formula; space group; functional; remark; result
La2AgF8; C2/m; PBEsol; without LO-TO splitting; highest optical phonon frequency at Γ 442 cm⁻¹
Ag2MgGeTe4; I-42m; HSE06; -; lowest optical-branch frequency at the BZ center (negative for an imaginary mode) 35.49 cm⁻¹